DFT results

monoclinic O8Ru2TiW (P2/m) / DFT-r2SCAN / shortest distance from Ti to its first shell of neighbours: 1.928 Å / longest distance from Ti to its first shell of neighbours: 1.997 Å
monoclinic ordered Ti0.5Zr0.5Te2 (P2/m) / rev-vdW-DF2 / shortest distance from Ti to its first shell of neighbours: 2.790 Å / longest distance from Ti to its first shell of neighbours: 2.808 Å
monoclinic HfN4NbTi2 (P2/m) / DFT-PBEsol / shortest distance from Ti to its first shell of neighbours: 2.124 Å / longest distance from Ti to its first shell of neighbours: 2.132 Å
HfTi2NiSi4 (Pm) / DFT-r2SCAN / shortest distance from Ti to its first shell of neighbours: 2.591 Å / longest distance from Ti to its first shell of neighbours: 2.758 Å
monoclinic Mo2Te8TiW (Pm) / PBE+D3(BJ) / shortest distance from Ti to its first shell of neighbours: 2.717 Å / longest distance from Ti to its first shell of neighbours: 2.942 Å
monoclinic AlGa4TaTi4 (C2/m) / DFT-PBE / shortest distance from Ti to its first shell of neighbours: 2.793 Å / longest distance from Ti to its first shell of neighbours: 2.860 Å
monoclinic ordered Hf0.375Zr0.375Ti0.25O2 (C2) / DFT-PBE / shortest distance from Ti to its first shell of neighbours: 1.843 Å / longest distance from Ti to its first shell of neighbours: 1.919 Å
monoclinic HfO7TiY2 (Cm) / DFT-PBE / shortest distance from Ti to its first shell of neighbours: 1.800 Å / longest distance from Ti to its first shell of neighbours: 1.928 Å
monoclinic C6Ta5Ti (C2/m) / DFT-PBEsol / shortest distance from Ti to its first shell of neighbours: 2.196 Å / longest distance from Ti to its first shell of neighbours: 2.197 Å
HfW2TiSi4 (Pm) / DFT-PBEsol / shortest distance from Ti to its first shell of neighbours: 2.595 Å / longest distance from Ti to its first shell of neighbours: 2.704 Å
monoclinic ordered Zr0.5Ti0.5Si (P2_1/m) / DFT-PBE / shortest distance from Ti to its first shell of neighbours: 2.612 Å / longest distance from Ti to its first shell of neighbours: 2.862 Å
orthorhombic O3SrTi (Amm2), +0.8% uniaxial strain along [100] / DFT-PBEsol (remark: doubtful: the cell may not be fully relaxed) / shortest distance from Ti to its first shell of neighbours: 1.909 Å / longest distance from Ti to its first shell of neighbours: 1.984 Å
TiNbMoSi6 (P2) / DFT-r2SCAN / shortest distance from Ti to its first shell of neighbours: 2.560 Å / longest distance from Ti to its first shell of neighbours: 2.822 Å
monoclinic Ge2Si2Ti3W (Pm) / DFT-r2SCAN / shortest distance from Ti to its first shell of neighbours: 2.643 Å / longest distance from Ti to its first shell of neighbours: 3.055 Å
Ti3PtSi4 (Pm) / DFT-PBEsol / shortest distance from Ti to its first shell of neighbours: 2.491 Å / longest distance from Ti to its first shell of neighbours: 2.746 Å
monoclinic ordered Hf0.5Ti0.5S2 (P2/m) / PBE+D3(BJ) / shortest distance from Ti to its first shell of neighbours: 2.433 Å / longest distance from Ti to its first shell of neighbours: 2.439 Å
monoclinic PdSi2Ti (P2_1/m) / DFT-PBEsol / shortest distance from Ti to its first shell of neighbours: 2.554 Å / longest distance from Ti to its first shell of neighbours: 2.739 Å
TiNb2TaC4 (P2/m) / DFT-r2SCAN / shortest distance from Ti to its first shell of neighbours: 2.199 Å / longest distance from Ti to its first shell of neighbours: 2.201 Å
monoclinic CN5Ti6 (P2/m) / DFT-PBEsol / shortest distance from Ti to its first shell of neighbours: 2.098 Å / longest distance from Ti to its first shell of neighbours: 2.126 Å
monoclinic NbO8Ti2W (Cm) / DFT-r2SCAN / shortest distance from Ti to its first shell of neighbours: 1.740 Å / longest distance from Ti to its first shell of neighbours: 2.183 Å
monoclinic NbO8TiV2 (Pm) / DFT-PBE / shortest distance from Ti to its first shell of neighbours: 1.875 Å / longest distance from Ti to its first shell of neighbours: 1.974 Å
monoclinic SiTe6Ti2 (C2/m) / PBE+D3(BJ) / shortest distance from Ti to its first shell of neighbours: 2.730 Å / longest distance from Ti to its first shell of neighbours: 2.784 Å
monoclinic N2NbTi (C2/m) / DFT-PBEsol / shortest distance from Ti to its first shell of neighbours: 2.081 Å / longest distance from Ti to its first shell of neighbours: 2.158 Å
monoclinic ordered Hf0.5Ti0.5O2 (P2_1) / DFT-PBE / shortest distance from Ti to its first shell of neighbours: 1.873 Å / longest distance from Ti to its first shell of neighbours: 2.250 Å
monoclinic NiSi8Ti7 (Pm) / DFT-r2SCAN / shortest distance from Ti to its first shell of neighbours: 2.497 Å / longest distance from Ti to its first shell of neighbours: 2.854 Å
monoclinic Al2Ni3Ti3 (Pm) / DFT-PBEsol / shortest distance from Ti to its first shell of neighbours: 2.484 Å / longest distance from Ti to its first shell of neighbours: 3.111 Å
HfTi3O8 (Cm) / DFT-PBEsol / shortest distance from Ti to its first shell of neighbours: 1.737 Å / longest distance from Ti to its first shell of neighbours: 2.138 Å
C14 TiZn2 (P6_3/mmc), +3% biaxial strain in the (0001) plane / DFT-PBEsol (remark: doubtful) / shortest distance from Ti to its first shell of neighbours: 2.846 Å
monoclinic ordered Zr0.5Ti0.5Cu (Cm) / DFT-PBEsol / shortest distance from Ti to its first shell of neighbours: 2.565 Å / longest distance from Ti to its first shell of neighbours: 3.190 Å
monoclinic MoTe4Ti (C2/m) / rev-vdW-DF2 / shortest distance from Ti to its first shell of neighbours: 2.755 Å / longest distance from Ti to its first shell of neighbours: 2.780 Å
Hf3Ti5Si8 (Pm) / DFT-PBE / shortest distance from Ti to its first shell of neighbours: 2.547 Å / longest distance from Ti to its first shell of neighbours: 2.817 Å
monoclinic ordered Hf0.5Ti0.5NbC2 (C2/m) / DFT-r2SCAN / shortest distance from Ti to its first shell of neighbours: 2.223 Å / longest distance from Ti to its first shell of neighbours: 2.227 Å